According to GGA-PBEsol, Cs₂GeBr₅I (I4mm) (remark: doubtful: the gap is so narrow that the bands may be inverted) has an electron effective mass of 0.27 m_e.